DFT results

Formula, Space group, Functional, Mean Ag-site bond distance (CN = 7) [Å]
CsAg2Cl2I, P21/m, DFT-r2SCAN, 2.829